DFT results

At the HSE06 level, Cr3Au5 in Cmmm (remark: not the ground state) shows a cell volume per atom of 17.4 Å3/atom.
At the PBEsol level, TiTa4Cr5 in P4/mmm, tetragonal shows a cell volume per atom of 14.2 Å3/atom.